| formula | space group | case | method | result |
|---|---|---|---|---|
| MgAu2Ge | P21/m | - | r2SCAN | unscreened plasma energy of free electrons 5.85 eV; least unscreened plasma energy over polarisations 5.24 eV; lowest plasmon 10.74 eV; plasmonic quality −ε1/ε2 at 633 nm 0.26; sunlight absorbed by an opaque piece 30 %; daylight through a 10 nm film 15 % |
| LiTc2Br8 | P1 | - | r²SCAN+rVV10 | formation energy -0.76 eV per atom |
| TlVBr2F | P4/mmm | - | r²SCAN+U+rVV10 shifted to the HSE06 gap | theoretical onset above band gap 1.26 eV; onset of direct absorption at 10 per μm 4.86 eV; direct absorption at 589 nm 0.00 per μm; efficiency of an ideal solar cell 0.5 μm thick by direct absorption 2.1 % |
| TbPdGa | Pnma | - | r2SCAN | reflectance (450 nm) 42 %; reflectance (550 nm) 51 %; reflectance (633 nm) 60 %; reflectance (650 nm) 61 % |
| Ce(AsO4)Cl | C2/m | - | r2SCAN | formation energy -2.28 eV per atom |
| C12H26Br2CaN6O8 | P-1 | - | r²SCAN+rVV10 | elastic constant (C24) -2.1 GPa; elastic constant (C25) -1.7 GPa; elastic constant (C26) 2.7 GPa; elastic constant (C34) -7.9 GPa; elastic constant (C35) -3.2 GPa; elastic constant (C36) 0.9 GPa |
| SrZn2Cl6 | C2/c | - | r²SCAN+rVV10 | theoretical least direct gap 4.78 eV |
| BaRuIn3 | Pm-3m | Ru-99 Mossbauer data | r2SCAN | isomer shift against Ru metal (Ru) -0.46 mm/s; quadrupole coupling (Ru) 0.00 mm/s |